Calculated properties

With r2SCAN+rVV10, we obtain for orthorhombic K3NbTe2S2 (Fmm2) an electron effective mass m* of 1.20 m0.
Calculations on orthorhombic ZnTe (Pmmn) with r2SCAN+rVV10 shifted to the HSE06 gap yield a calculated absorption onset relative to the band gap of 0.31 eV, a threshold energy for direct absorption of 10 per micrometer of 3.00 eV, a direct contribution to the absorption coefficient at 589 nm of 0.00 per μm and a limiting efficiency of a 0.5-micrometre-thick solar cell based on the direct absorption spectrum of 12.7 %.
Calculations on triclinic NpI2Cl5 (P-1) with r2SCAN+rVV10 yield an electron DOS effective mass of 2.0 m0, a N_c at room temperature of 7.1e+19 cm⁻³, a splitting between the lowest CB and the next like-spin CB of 1.34 eV, an opposite-spin CB edge relative to the overall CB minimum of 0.03 eV, an effective mass of holes of 26 m0 and a valence-band density-of-states effective mass of 8.8 m0.
Calculations on C15H11NS (Cmc21) with r2SCAN+rVV10 shifted to the HSE06 gap yield a threshold energy for direct absorption of 1 per micrometer of 3.61 eV, a calculated absorption onset relative to the band gap of 0.33 eV, a threshold energy for direct absorption of 10 per micrometer of 3.69 eV, a direct contribution to the absorption coefficient at 589 nm of 0.00 per μm and a limiting efficiency of a 0.5-micrometre-thick solar cell based on the direct absorption spectrum of 0.9 %.
Calculations on Ag2CuRhO4 (P2/m) with r2SCAN+U yield a ΔE_f of -0.67 eV atom⁻¹.
With HSE, we obtain for trigonal Li3ErSb2 (P-3m1) (remark: 4f levels left out) a calculated band gap of 0.16 eV.
Calculations on orthorhombic CsCaCuF6 (Imma) with HSE yield a calculated E_g (direct) of 3.76 eV.
With r²SCAN, we obtain for tetragonal Ca2Au4InGe3 (P-4m2) a V_zz at the Ca nucleus of 0.84 ×10²¹ V/m², an EFG asymmetry parameter η at the Ca site of 0.49, a Ca NQCC (absolute value) of 0.830 MHz, a max. NQR freq. (Ca) of 0.174 MHz, a V_zz at the In nucleus of -7.69 ×10²¹ V/m² and an EFG asymmetry parameter η at the In site of 0.00.
Calculations on trigonal La3PdGa5O14 (P321) with r²SCAN yield an average Bader volume of La of 18.9 Å^3, an average Bader volume of Pd of 11.1 Å^3, an average Bader volume of Ga of 8.4 Å^3 and an average Bader volume of O of 13.8 Å^3.
Calculations on orthorhombic Y2ScAl2 (Immm) with r²SCAN yield an optical reflectivity R at 450 nm of 42 %, an optical reflectivity R at 550 nm of 50 %, an optical reflectivity R at 633 nm of 57 % and an optical reflectivity R at 650 nm of 58 %.
With r²SCAN, we obtain for orthorhombic La2ZnIn3 (Pmm2) an electron occupation of the 5d subshell per lanthanum atom of 2.3, a mean energy of the filled lanthanum 5d states measured from the Fermi level of -1.75 eV, an electron occupation of the 4f subshell per lanthanum atom of 0.1, a mean energy of the filled lanthanum 4f states measured from the Fermi level of -1.34 eV, an electron occupation of the 3d subshell per zinc atom of 9.9 and a mean energy of the filled zinc 3d states measured from the Fermi level of -7.39 eV.
Calculations on orthorhombic LiBi3O4At2 (Amm2) with HSE yield a calculated band gap of 1.78 eV.
Calculations on V6FeCo (Pm-3) with r²SCAN yield an electron occupation of the 3d subshell per vanadium atom of 4.0, a mean energy of the filled vanadium 3d states measured from the Fermi level of -1.79 eV, an electron occupation of the 3d subshell per iron atom of 6.8, a mean energy of the filled iron 3d states measured from the Fermi level of -2.23 eV, an electron occupation of the 3d subshell per cobalt atom of 7.8 and a mean energy of the filled cobalt 3d states measured from the Fermi level of -2.23 eV.
With r2SCAN+U+rVV10, we obtain for trigonal MnSnVCl6 (P-31c) an electron DOS effective mass of 1.7 m0, a N_c at room temperature of 5.8e+19 cm⁻³, a splitting between the lowest CB and the next like-spin CB of 0.26 eV, an effective mass of holes of 13 m0, a valence-band density-of-states effective mass of 11 m0 and an effective density of states in the valence band at room temperature of 9.3e+20 cm⁻³.
Calculations on C4H4N8 (P21/c) with r2SCAN+rVV10 yield a VB1–VB2 splitting of 0.00 eV.
With r2SCAN+rVV10, we obtain for GePTe (Pnna) an atomic volume of 28.9 A^3/atom.
Calculations on rhombohedral NaLi2InBr6 (R3) with r2SCAN+rVV10 yield an electron occupation of the 5s subshell per indium atom of 0.9, a centroid of the occupied In 5s PDOS (E_VBM = 0) of -5.37 eV, an electron occupation of the 5p subshell per indium atom of 1.5, an electron occupation of the 4p subshell per bromine atom of 5.5 and a centroid of the occupied Br 4p PDOS (E_VBM = 0) of -1.19 eV.
With r2SCAN+U+rVV10 shifted to the HSE06 gap, we obtain for rhombohedral Tl2MnGeBr6 (R-3) a threshold energy for direct absorption of 1 per micrometer of 3.35 eV, a calculated absorption onset relative to the band gap of 0.29 eV, a threshold energy for direct absorption of 10 per micrometer of 3.62 eV, a direct contribution to the absorption coefficient at 589 nm of 0.00 per μm and a limiting efficiency of a 0.5-micrometre-thick solar cell based on the direct absorption spectrum of 2.1 %.
With r²SCAN, we obtain for monoclinic LiSr2Nb3O10 (C2) a calculated E_g (direct) of 2.44 eV.
With r2SCAN+rVV10, we obtain for triclinic C20H12N2O4Pb (P-1) an electron DOS effective mass of 4.4 m0, a N_c at room temperature of 2.3e+20 cm⁻³, an energy separation between the two lowest conduction bands of 0.17 eV, an effective mass of holes of 4.4 m0, a valence-band density-of-states effective mass of 5.9 m0 and an effective density of states in the valence band at room temperature of 3.6e+20 cm⁻³.
Calculations on Am2ON (R-3m) with r²SCAN yield a Fermi-level density of states g(E_F) in the presence of SOC of 1.12 per eV per atom.
With r²SCAN, we obtain for Rb2EuP4O12 (I-4) a magnetic moment per atom of 0.37 μ_B/atom.
With r²SCAN, we obtain for orthorhombic Sr2NiAgSn4 (Amm2) a calculated band gap of 0.00 eV.
Calculations on monoclinic Ag3WBr2Cl6 (C2/m) with HSE yield a calculated E_g (direct) of 0.54 eV.